HfMo2Se2Te4 [P3m1, no. 156] / HISS (remark: doubtful: so small a gap may close between the k-points) / theoretical VBM–CBM gap: 0.08 eV
YScTi2V2Ir4 [C222, no. 21], (001) biaxial strain, ε∥ = -4.5%, ε⊥ = 0 / HISS / theoretical VBM–CBM gap: 0.00 eV
W2CoPt9 [P4/mmm] / HISS / theoretical VBM–CBM gap: 0.00 eV
TeSeO4 [P-1, no. 2] / HSE06+D3(BJ) / theoretical VBM–CBM gap: 3.82 eV
SnSiO4 [F-43m] / HSE / theoretical VBM–CBM gap: 4.98 eV
AgCuInGaSe4 [I-4, no. 82] / r2SCAN0 / theoretical VBM–CBM gap: 1.92 eV
C6H16ClN [P31c, no. 159] / DFT-LDA / theoretical VBM–CBM gap: 5.45 eV
Mo4SnS6Se4 [P3m1], at 0.5 GPa / r2SCAN-L / theoretical VBM–CBM gap: 0.00 eV
NbAg2 [P6/mmm, no. 191], under +1.12% shear between [0001] and [1-100] / HSE / theoretical VBM–CBM gap: 0.00 eV
BaZrPd2Sb2 [P-3m1, no. 164], +3% (0001) biaxial strain / GGA-PBEsol / theoretical VBM–CBM gap: 0.00 eV
Fr3RbCu4 [Pmmm, no. 47], +1% (001) biaxial strain / vdW-DF2 (remark: doubtful: the gap is so narrow that the bands may be crossed or inverted) / theoretical VBM–CBM gap: 0.10 eV
α-WO3 [P4/ncc, no. 130], uniaxial strain ∥ [100]: +3.6%, transverse dimensions constant / r²SCAN / theoretical VBM–CBM gap: 0.84 eV; vs observed: WO3 (P21/c): band gap = 2.8 eV (n-type)